crystal, space group, method, remark, ΔEf [eV atom⁻¹]
LuCaNaF₆, "P3, No. 143", DFT (LDA), -, -4.0
Sc₃Si, "Pm3̄m, No. 221", DFT-PBEsol, -, -0.4
ordered Hf₀.₅Ti₀.₅Te₃, "Pm, No. 6", r2SCAN+D3(BJ), -, -0.6
PdIrYLa, "F4̄3m, No. 216", DFT-PBEsol, -, -0.7
RuCuCaGe₂, "I4̄m2, No. 119", MACE-MPA-0 (machine-learned potential), -, -0.4
Ca₂Sr₂BaTe₅, "C2/m, No. 12", PBEsol+D3, -, -1.8
Zr4CuZn, P4/mmm, MACE-MPA-0 (machine-learned potential), -, -0.2
CdPb₂SeTe₂, "Imm2, No. 44", DFT-PBEsol, -, -0.4
Sn4PbS2Se3, Imm2, DFT-r2SCAN, -, -0.5
Rb₆Fr₂TeSe₃, "Fmm2, No. 42", DFT-HSE06, -, -1.1
Zr2MoAg, P4/mmm, SCAN, -, -0.1
Sn₂Ni₂PbO₇, "I4/mmm, No. 139", optPBE-vdW, not the ground state, -1.3